Crystal; Symmetry; System; Theory; Remark; Eem^vert (h⁺ capture, initial q = -4) [eV]
monoclinic zirconia; P2₁/c; Cᵢ, N↑ − N↓ equivalent to 1 μB at q = -3 and 0 μB at q = -4, higher-lying local minimum at q = -4; r2SCAN; "one charge is never the lowest (negative U); the same atoms are lower as another defect; the host also self-traps holes; such energies were too low in their lab check"; 2.22